Within r2SCAN+rVV10, a surface Ir atom (bonded to H and 9 Ir; 1.2 Å below the adsorbate-free surface's top heavy atom) beside the adsorbed product of the step Pt(MeCp)Me3 → C9H15Pt* + H* (Pt(MeCp)Me3 dissociates at a C-H bond of the ring's methyl) on (2×2)-O_fcc/Ir(111) at θ_O = 0.25 (coverage 0.98 × 10¹⁴ cm⁻²) (remark: the product may have lower forms) is found to have an Ir-H bond distance of 1.59 angstrom, a smallest bond length d(Ir–Ir) of 2.70 angstrom and a d_max(Ir–Ir) of 2.74 angstrom.